Calculated properties

HSE06 on r²SCAN+rVV10 geometries run on polar Pca2₁ Hf0.5Zr0.5O2 containing Ca on 6.25% of cation sites together with compensating O-site vacancies on 3.12% of O sites, (111)-oriented film at -2% biaxial strain, single Hf15Zr15Ca2O62 special quasirandom structure, lowest unconstrained polarization-switching path found for 32 formula units (remark: not checked against measurements) finished: ΔEsw (switching barrier) = 17.5 meV per formula unit
r2SCAN run on amorphous InGaZnO_x (In/Ga/Zn molar ratio 1/2/1), Ga atom (bonded to 4 O; 3.16 Å from the defect) at an O vacancy (charge 0; the missing O was bonded to 1 In, 1 Ga and 1 Zn; nearest metals Ga at 1.7 Å, Zn at 1.7 Å, In at 2.9 Å, Ga at 3.1 Å and Ga at 3.2 Å) (remark: such values missed their lab check; a learned potential made the glass; includes a lasting rearrangement of the glass) finished: ⁷¹Ga NMR quadrupolar coupling parameter C_Q = -22.8 MHz, quadrupolar asymmetry = 0.23
LDA run on m-ZrO2 (P21/c), epitaxially strained to the (101) plane of the polar phase at +2% biaxial strain, in its own lowest-energy orientation (remark: not checked against measurements) finished: film energy relative to the polar orthorhombic phase (Pca2_1) film = 13.2 meV per formula unit
ωB97M-V/C-PCM//B3LYP-D4 run on Al-As bond breaking by HBr(aq) in AlAs modeled as an Al(OH)2(H2O)-AsH2 cluster, microsolvated by 3 additional H2O, c(preassociated etchant) = 1 mol/L, direct path without an adduct (remark: this method missed its lab check; the change with temperature is unreliable; the metal has fewer neighbors than in many solids, so may react far more easily than its film; the metal may hold too few waters; ωB97M-V's barriers on metals are below measured ones) finished: log10(k_Eyring/s⁻¹) per bond at 80 °C with 1 mol/L pre-associated etchant = 3.6
r²SCAN+rVV10//rev-vdW-DF2 run on reaction AlH3(N(CH3)3)* → AlH3* + N(CH3)3* on Al-terminated θ-CuAl2(001) precovered with 1.1 hfac per nm², 1.83 nm² cell, hfac: hexafluoroacetylacetonate (remark: the same calculation in rev-vdW-DF2 missed its lab check on clean surfaces' barriers; the saddle has no imaginary mode on a rigid slab; the clean surface's cell may differ in width) finished: transition-state destabilization relative to the clean surface, both energies referenced to the gas (positive = less stable) = 0.08 eV
LC-ωPBE-D3(BJ)/SMD//B3LYP-D4 run on Si-O bond-breaking step in the aqueous etch of Si(CH3)(OH)2-OSi(OH)3 (low-k organosilicate glass cluster model) by two HF, associative mechanism, 3 additional explicit waters, preformed etchant complex at 1 mol/L (remark: this method missed its lab check) finished: complexation free energy at 25 °C (reactant complex minus separated reactants) = 18.5 kJ mol⁻¹, Gibbs free energy of the first transition state (Si-F bond formation) relative to the separated reactants at 25 °C = 70.1 kJ mol⁻¹, ΔG of the adduct intermediate with respect to the separate reactants at 25 °C = 61.3 kJ mol⁻¹, Gibbs free energy of the product complex relative to the separated reactants at 25 °C = 14.0 kJ mol⁻¹
HISS run on a Si dangling bond (backed by three C) near the interface of SiO2 on 4H-SiC(11-20), 0.8 Å into the 4H-SiC from interface 1, total charge 0, reaction: Si-H + H′2 → Si-H′ + HH′ (remark: one path at one site in one model; an end point may not be fully relaxed; the same calculation in HSE06 missed its lab check) finished: reactant-state energy measured from the neutral passivated site and a gas-phase H2 molecule at infinite separation = 0.07 eV, energy at the top of the reaction barrier, taking the isolated uncharged passivated site plus H2 in vacuum as zero = 2.85 eV
a mean-field microkinetic model on rev-vdW-DF2 (worse than guessing on published processes) run on Cu thermal ALD on the Cu(111) surface with Cu(acac)2 as the precursor and Zn(C2H5)2 as the co-reactant, doses: 10 Pa for 2 s then 100 Pa for 10 s, with 5 s purges, acac: acetylacetonate (remark: this model missed its lab check; the precursor already loosens a ligand as it lands; the model has no sink for the precursor's carbon, so any that stays limits growth; self-limited growth) finished: net Cu growth per cycle at 200 °C = 4.9 atoms/nm², net Cu growth per cycle at 300 °C = 5.5 atoms/nm²
HSE06 run on 4H-SiC, N_C-Si_C, 4H polytype, charge 0, spin 1/2, on the hexagonal site of C and the quasi-cubic site of C, about Cs symmetry, nucleus: Si with 3 C at 1.87 to 1.90 Å and 1 N at 1.88 Å, 2.78 Å from the atom with the most spin (remark: this charge is never the stable one) finished: integrated spin magnetization in the atom's Voronoi volume = 0.094 electrons, l = 0 projected spin population in the atom's PAW sphere = 0.001 electrons, Np↑ − Np↓ in the atom's PAW sphere = 0.019 electrons, d-projected spin magnetization within the atom's PAW sphere = 0.013 electrons
PBEsol with a finer k-mesh on r²SCAN+rVV10 geometries run on a shorted capacitor of tetragonal (P4mm) PbTiO3 (001) between Al(001) electrodes, 16 cation planes thick, ending in TiO2 below and PbO above, fcc Al strained to fit the film, abrupt single-domain model, polarized toward the top interface (remark: the same calculation in HSE06 missed its lab check; carriers spilled into the film in r2SCAN+rVV10, so barriers and fields reflect a pinned band edge, not the interface) finished: Φn (P pointing away from the interface) = -0.13 eV, electron Schottky barrier height with polarization pointing toward the interface = 0.33 eV, hole injection barrier at the electrode from which the polarization points away = 1.85 eV, hole Schottky barrier height with polarization pointing toward the interface = 1.39 eV
HSE06 run on zircon-type ZrSiO4, F_O-P_Si, charge +1, spin 1/2, about Cs symmetry, nucleus: O with 1 Si at 1.65 Å and 2 Zr at 2.18 to 2.25 Å, 2.57 Å from the atom with the most spin (remark: this charge is never the stable one) finished: ¹⁷O HFC principal value Aii (lowest in magnitude) = -25.6 MHz, intermediate-magnitude principal value of the ¹⁷O hyperfine tensor = -25.7 MHz, largest-magnitude principal value of the ¹⁷O hyperfine tensor = -55.5 MHz, core contribution to the ¹⁷O Fermi contact term = 7.43 MHz
HSE06 run on β-Si3N4, Hf_Si-O_i, charge -1, spin 1/2, about C1 symmetry, nucleus: Si with 4 N at 1.76 to 1.85 Å and 1 O at 1.79 Å, 1.79 Å from the atom with the most spin (remark: this charge is never the stable one; the isotropic part lacks core polarization) finished: smallest-magnitude principal value of the ²⁹Si hyperfine tensor = 25.6 MHz, median-magnitude eigenvalue of A(²⁹Si) = 28.9 MHz, largest-magnitude principal component of A(²⁹Si) = 29.5 MHz
HSE06 on r²SCAN+rVV10 geometries run on monoclinic Hf0.25Zr0.75O2, space group P21/c, doped with calcium (3.12% of cation sites) and containing 1.56% compensating oxygen vacancies, cell and ions relaxed to zero stress, single Zr24Hf7CaO63 SQS cell (remark: not checked against measurements) finished: highest occupied level relative to that of the polar Pca2_1 phase, aligned at the anions = 0.01 eV, conduction band edge relative to that of the polar Pca21 phase, with levels aligned at the anions = 0.16 eV
r2SCAN run on cubic ZrN (Fm-3m, No. 225), sheared along [1-10] on the (110) plane with hydrostatic pressure held at 4 GPa, remaining stresses relaxed, stress and strain referenced to the hydrostatically compressed crystal (remark: past the first instability in r2SCAN) finished: minimum phonon frequency over q-points commensurate with a small supercell at a shear strain of 14% (excluding acoustic modes at Γ, imaginary given as negative) = -4.07 THz, minimum phonon frequency over q-points commensurate with a small supercell at a shear strain of 17.5% (excluding acoustic modes at Γ, imaginary given as negative) = -7.30 THz
LAK on r²SCAN geometries run on amorphous InGaZnO_x (In/Ga/Zn molar ratio 1/1/4), O atom (bonded to 4 Zn; 2.92 Å from the defect) at interstitial H (charge -1; as a hydroxyl; nearest metals Zn at 2.3 Å, Zn at 2.5 Å, Zn at 2.5 Å, Zn at 2.6 Å and Ga at 2.9 Å) (remark: such values missed their lab check; a learned potential made the glass; it may ionize in a larger cell; metals trap two of the electrons, and in HSE06 such forms are almost never as stable as charge +1; includes a lasting rearrangement of the glass) finished: nuclear quadrupole coupling constant C_Q of ¹⁷O = -1.72 MHz
PBEsol on HSE06 geometries run on ordered Hf0.5Zr0.5O2 (Pc, No. 7), La_Zr-W_Hf, polar orthorhombic phase, Hf and Zr in alternate (001) planes, charge 0, spin 1/2, about C1 symmetry, nucleus: W with 7 O at 1.85 to 2.28 Å, part of the defect and with the most spin (remark: transition-metal guests' couplings missed their lab check; the orbital term is left out, and may be large; the isotropic part lacks core polarization) finished: ¹⁸³W anisotropic HFCC (A∥ − A_iso)/2 = -33.6 MHz
r2SCAN run on low-density a-InGaZnO4 model with ρ = 4.75 g·cm⁻³, O vacancy (charge +1; the missing O was bonded to 1 In, 1 Ga and 2 Zn; nearest metals Ga at 2.0 Å, In at 2.1 Å, Zn at 2.7 Å, Zn at 2.8 Å and In at 3.3 Å) (remark: not checked against measurements; a learned potential made the glass; this form is never the stable one in HSE06) finished: standard deviation of the full EPR spectrum due to In, Ga and H hyperfine splittings = 375.8 mT, residual In, Ga and H hyperfine-induced ESR width without the dominant nucleus (SD of the full spectrum about its centre) = 80.6 mT, spin-density participation ratio normalised to a cell of about 170 atoms = 0.058
HISS run on A-type La2O3, point defect Ni_La, μ_tot(q = 0) = 3 μB, μ_tot(q = -1) = 2 μB finished: mass-weighted structural difference ΔQ = (Σ mi ΔR_i²)^½ between charge states 0 and -1 = 2.36 amu^½ Å, max. atomic displacement, 0/-1 = 0.21 Å
rev-vdW-DF2 run on reaction Hf(cyclo[CCHCHCHCH])Cl* → Hf(cyclo[CCHCHCHCH])* + Cl* on Hf/N-terminated HfN(100) (remark: this method missed its lab check) finished: Ea from the adsorbed reactant = 1.21 eV
r²SCAN+rVV10 run on hydroxylated MgO(111), with 13.1 bridging OH per nm², Zr atom (bonded to 4 Cl, and to 3 O of the surface) of intact adsorbed ZrCl4, coverage 1.09 per nm² finished: shortest Zr–Cl bond length = 2.46 Å, longest Zr–Cl bond = 2.53 Å, shortest Zr–O bond length to the surface = 2.24 Å, longest Zr–O bond length to the surface = 2.30 Å, vertical offset Δz from the highest non-H atom of the pre-adsorption surface = 1.8 Å
RPBE//rev-vdW-DF2 run on reaction TiCpCl3* → TiCpCl2* + Cl* on Si-terminated C54-TiSi2(111) precovered with 8.8 Cl per nm², slab cell with a surface area of 1.36 nm² (remark: the surface itself rearranges; the layer rearranges into a lower form than its reference; the layer has a lower arrangement that the search missed; counts from the reactant's rearranged layer; the top may be too high, as its layer is in a higher form than the reactant's; the search may have missed a lower arrangement of the layer; may include a further rebuilding of the surface; no saddle, and the path may rise further; the reactant is unbound in this method, so this means little) finished: activation energy along the proposed path, from the adsorbed reactant = 3.04 eV
optB86b-vdW run on AbC AcB-stacked antiparallel bilayer CaBr2 of CdI2 type, stacking notation starts at the bottom, capitals mark anions (remark: not checked against measurements) finished: VB edge position relative to E_vac on the upper side = -7.561 eV, conduction band minimum relative to the top vacuum level = -2.850 eV
PBEsol run on CoAl (Pm-3m), in compression along [111], other stresses relaxed (remark: past the first instability in r2SCAN) finished: compressive true stress σ_true at 30% compressive strain = 410.1 GPa
r²SCAN+rVV10 run on a-MgAl2O4, one H2 molecule, most stable site in a single supercell, center 2.46 Å from the nearest unperturbed host atom, shortest guest–host distance d(H–O) = 2.40 Å, static (remark: a learned potential made the glass) finished: sum of the net Bader charges of the molecule's atoms = -0.04 e, guest molecule bond length = 0.749 Å, largest shift in position of a host atom = 0.07 Å, deformation energy of the glass = 0.03 eV
rev-vdW-DF2 run on reaction Ir(CH2CHCHCH2)(Cp)* → Ir(cyclo[CCHCHCHCH])(CH2CHCHCH2)* + H* on Ir(211) precovered with 1.6 (Cp) per nm², slab cell with a surface area of 1.82 nm² (remark: the barrier may be too high, as the path starts above the reactants' lowest state) finished: C-H bond length in the transition state (breaking bond) = 1.50 Å, rigid-slab imaginary frequency at the first-order saddle point, given as a positive number = 830 cm^-1, net atomic Bader charges summed over the adsorbate in the transition state = -0.45 e, ZPE(TS) − ZPE(reactant state) = -0.20 eV
PBEsol ΔSCF on r²SCAN geometries run on monoclinic ZrO2(010) between TiN(001) electrodes, N atom (bonded to 5 Ti at 2.03 to 2.20 Å; 2.9 Å from the defect's centre; in the electrode's outer plane) at O on N's site (in the electrode's outer plane) in a stack (remark: atoms' shifts narrowly missed their lab check; one small model of the interface; the stack has a lower, rebuilt form; the stack's own moments are left out) finished: N 1s binding energy shift with respect to the same atom without the defect = -0.06 eV, ΔEB^initial(N 1s) vs. the same atom without the defect = -0.06 eV, final-state contribution to the N 1s core-level shift relative to the same atom without the defect = 0.00 eV
rev-vdW-DF2 run on reaction CH3CH2I* → C2H5* + I* on Ru(0001) precovered with 2.9 TMM per nm², 1.02 nm² cell, tmm: trimethylenemethane (remark: this method missed its lab check on clean surfaces' barriers; it binds differently on the clean surface) finished: transition-state destabilization relative to the clean surface, both energies referenced to the gas (positive = less stable) = 1.84 eV
B2GP-PLYP-D3(BJ)//ωB97X-D3(BJ) run on gas-phase DEA channel Fe(CO)3(PF3) + e⁻ → Fe(CO)3⁻ + PF3 (remark: not checked against measurements; a ground state's spin is unsure; spin-contaminated) finished: thermochemical threshold at 0 K = 0.37 eV
r²SCAN with a full core hole run on amorphous InGaZnO_x (In/Ga/Zn molar ratio 10/1/1), O atom (of a hydroxyl; neighbours In at 2.16 Å (which has 6 O), In at 2.22 Å (5 O), In at 2.46 Å (6 O); H at 0.970 Å; 0.97 Å from the defect) at interstitial H (charge +1; as a hydroxyl; nearest metals In at 2.5 Å, In at 2.6 Å, In at 2.6 Å, In at 2.8 Å and In at 3.1 Å), smeared by 1 eV, energy axis anchored to the peak position measured for ZnO (remark: such values missed their lab check; a learned potential made the glass; includes a lasting rearrangement of the glass) finished: oxygen K-edge XAS onset (0.25 Mb cross-section threshold) = 533.16 eV, absorption-weighted mean photon energy ⟨E⟩ at the O K edge from 528 to 548 eV = 539.25 eV, O K-edge XANES peak energy (peak 1 of 3) = 535.3 eV, photon energy of O K-edge absorption peak 2 of 3 = 540.0 eV, energy of the 3rd of 3 absorption maxima at the oxygen K edge = 541.6 eV
r²SCAN-D4/SMD//B3LYP-D4 run on hydrolysis of the Al–P bond in the AlP cluster model Al(OH)2(H2O)-PH2 by H2O in aqueous solution, +3 explicit H2O, pure H2O, hydrolysis (remark: this method missed its lab check; includes the metal's uptake of water; the metal may hold too few waters) finished: complexation free energy at 25 °C (reactant complex minus separated reactants) = -24.9 kJ mol⁻¹, ΔGTS (relative to separated reactants, Al-P breaking, H transfer, T = 25 °C) = 22.2 kJ mol⁻¹, Gibbs free energy of the product complex relative to the separated reactants at 25 °C = -93.6 kJ mol⁻¹
rev-vdW-DF2 run on hydroxylated bixbyite In2O3(111) surface with 3.4 bridging OH/nm², band of the O-H stretch of hydrogen-bonded OH bonded to three In (one mode per cell) at the reacting site after the step O-H* + HfCl4 → O-HfCl3* + HCl, 1.8 nm² per periodic cell (remark: the product may have lower forms) finished: d_avg of the bonds involved in the stretching mode = 0.988 Å
harmonic transition-state theory on optB88-vdW//rev-vdW-DF2 run on SiCl4* → SiCl3* + Cl* on a CoSi(100) slab (Co/Si-terminated) with a preadsorbed Cl coverage of 6.8 nm⁻², slab cell with a surface area of 1.17 nm² (remark: the same calculation in rev-vdW-DF2 missed its lab check on clean surfaces' barriers; the surface itself rearranges; the layer rearranges into a higher form than its reference, and a lower one may exist; DFT didn't follow the whole path; may be too fast, as any rise to the separated fragments isn't counted) finished: base-10 logarithm of the forward reaction rate constant in s⁻¹ at 200 °C = -8.3, base-10 logarithm of the forward reaction rate constant in s⁻¹ at 300 °C = -4.9, base-10 logarithm of the forward reaction rate constant in s⁻¹ at 400 °C = -2.5, log10 of the reactive sticking probability at 300 °C, assuming no blocking by the layer = -16.5